First-principles data

| Compound | Space group | Theory | Computed band gap [eV] |
|---|---|---|---|
| ScTlPo2 | R-3m | HSE06 | 0.36 |